ZrC [Fm-3m, cubic], Pt_Zr center
functional: DFT (r2SCAN)
remark: not checked against measurements
heat of solution of platinum (references: bulk Pt and bulk Zr): 5.16 eV